First-principles data

formula; space group; functional; optical reflectivity R at 450 nm [%]; optical reflectivity R at 550 nm [%]; optical reflectivity R at 633 nm [%]; optical reflectivity R at 650 nm [%]
Mg6Rh5Bi; Immm; r²SCAN; 53; 63; 67; 67
Mg3Cu2Zn7; R-3m; r²SCAN; 74; 72; 77; 77
Ga2Al; C2/m; r²SCAN; 89; 84; 85; 86
Nb2Fe3Ga; P6_3/mmc; r²SCAN; 56; 56; 58; 58
W7Co6; R-3m; r²SCAN; 58; 58; 61; 61
Hg2SnGeAs4; I-4; r²SCAN+rVV10; 40; 37; 41; 42
Y2MgZrO; P4/mmm; r²SCAN; 53; 52; 48; 49
Sc3Ru2In3; P-62m; r²SCAN; 49; 52; 59; 60
MgNiIn2; Cmcm; r²SCAN; 66; 57; 54; 54
B33 HfNi; Cmcm; r²SCAN; 50; 52; 55; 55
V2Rh9Al; P4/mmm; r²SCAN; 73; 76; 74; 73
Ca2Ni7GaP3; I-4m2; r²SCAN; 47; 53; 54; 56
CoNiZnSn; F-43m; r²SCAN; 47; 48; 43; 44
MgRuGe; P4/nmm; r²SCAN; 42; 51; 57; 57
Ba2Pd6SnB; R-3m; r²SCAN; 42; 53; 52; 50
Zr2AuP; R-3m; r²SCAN; 43; 45; 50; 51
Rh4Ir; I4/m; r²SCAN; 77; 82; 81; 81
VMnAl; P4/nmm; r²SCAN; 55; 53; 53; 52
Ca3La3Ni4; Amm2; r²SCAN; 54; 58; 58; 58
Co2NiZnC; P4/mmm; r²SCAN; 41; 52; 58; 59
Y2CoIr3Si4; P-4m2; r²SCAN; 47; 52; 56; 56
LaCu4Ag8; I4/mmm; r²SCAN; 54; 66; 75; 77
Fe2VGa; P4/mmm; r²SCAN; 57; 56; 59; 59
Y3SbP2; P-3m1; r²SCAN; 35; 40; 40; 39